DFT-r2SCAN predicts that the (100) surface plane of NbW4Mo (space group Cmm2) (9.5 Å film) has an electron work function of 4.07 eV.